Calculated properties

According to HSE06 on r2SCAN geometries, a hydroxyl's H at interstitial H (charge +1) in underdense amorphous InGaZnO4 of density 5.53 g/cm³ (remark: such values missed their lab check, which had only other elements; a learned potential made the glass; some sites aren't minima in HSE06; some sites include a lasting rearrangement of the glass) has a magnitude of the ²H NQCC C_Q, 37-site average of 0.254 MHz, an unsigned quadrupolar coupling C_Q of the ²H nucleus, lowest value among 37 sites of 0.125 MHz, a largest ²H NMR quadrupolar coupling magnitude C_Q in a set of 37 sites of 0.310 MHz, a 1σ scatter of absolute ²H C_Q values over 37 sites of 0.047 MHz, an arithmetic mean of the ²H C_Q magnitudes at the 7 sites where the O carrying the H is bound to 1 Ga and 2 Zn of 0.260 MHz and an average absolute quadrupolar coupling constant C_Q of H-2, 6 sites with its O bonded to 2 In of 0.271 MHz. At the r²SCAN level, an H on metal at an O vacancy holding one H (charge +1) in amorphous InGaZnO_x (In/Ga/Zn molar ratio 3/1/2) (remark: such values missed their lab check, which had only other elements; a learned potential made the glass; some sites aren't minima in HSE06; some sites include a lasting rearrangement of the glass) shows a mean ²H abs(C_Q), 3 sites bonded to 1 In and 1 Ga of 0.060 MHz. According to LAK on r2SCAN geometries, an H on metal at an O vacancy holding one H (charge -1; with two electrons trapped on metals) in a-GaZnO (Ga:Zn = 1:5) (remark: such values missed their lab check, which had only other elements; a learned potential made the glass; some sites may ionize in a larger cell; some sites aren't minima in HSE06; most sites are probably less stable than at charge +1) has an average of abs(C_Q) for hydrogen-2 over the 6 sites where it is bound to 3 Zn of 0.043 MHz.